Calculated properties

| Formula | Space group | System | Theory | Remark | Largest shift of a host atom [Å] |
|---|---|---|---|---|---|
| CaYSe2F | P4/nmm | neutral vacancy on the Se sublattice (next to 1 Y), 30-atom supercell | DFT-r2SCAN | - | 0.598 |
| BaIr2Ga9 | P6/mmm | neutral vacancy on the Ir sublattice, 24-atom supercell | DFT-r2SCAN | - | 0.221 |
| Mg3Y3Rh2Zn | P31m | neutral O interstitial, 27-atom supercell | DFT-r2SCAN | - | 0.201 |
| SnGe7Se7Te | Pmm2 | neutral vacancy on the Se sublattice (site 4 of 5), 32-atom supercell | DFT-r2SCAN | doubtful: the cells may differ in a second way, such as a distortion that only some of them made, so their differences needn't come from the stated change | 2.780 |
| La2CoNiN | P4/mmm | neutral H interstitial, 30-atom supercell | DFT-r2SCAN | doubtful: the cells may differ in a second way, such as a distortion that only some of them made, so their differences needn't come from the stated change | 0.523 |
| ZrNb5N6 | R32 | neutral O interstitial, 48-atom supercell | DFT-r2SCAN | - | 0.252 |
| Nb7V | I4/mmm | neutral vacancy on the Nb sublattice (next to 12 Nb and 2 V), 32-atom supercell | DFT-r2SCAN | - | 0.138 |
| BeZnS2 | Pna21 | neutral Cu interstitial, 32-atom cell | DFT-r2SCAN | - | 0.108 |
| CaH2O2 | P-3m1 | neutral native Ca interstitial, 45-atom supercell | r²SCAN+D3(BJ) | - | 1.958 |
| HfAgZn | P4/nmm | neutral native Hf interstitial, 24-atom supercell | DFT-r2SCAN | - | 2.769 |
| KCrC4H4O10 | C2/m | neutral native Cr interstitial, 40-atom supercell | DFT-PBEsol | - | 0.768 |
| CsAg3F6 | P1 | neutral native Ag interstitial, 30-atom supercell | DFT-r2SCAN | - | 1.079 |